compound & space group & functional & electronic DOS in a window of about ±0.2 eV centered on the Fermi energy [states/eV per atom] \\
\hline
rhombohedral As$_2$SiZn & R3m, no. 160 & HSE06 & 0.042 \\